We ran r2SCAN on an O atom (bonded to 1 In and 3 Zn; 3.09 Å from the defect) at an O vacancy holding two H (charge 0; as two H on metals; the missing O was bonded to 3 Zn; nearest metals Zn at 1.6 Å, Zn at 2.1 Å, Zn at 2.3 Å, Zn at 3.1 Å and In at 3.7 Å) in amorphous InGaZnO4 (cooled at 270 K/ps) (remark: not checked against measurements; a learned potential made the glass; with the core hole its sign may differ) and found that its initial-state contribution to the O 1s binding energy shift from the average over O atoms in the defect-free film is -0.14 eV and its initial-state oxygen 1s core-electron binding energy minus that of the same atom without the defect is 0.18 eV.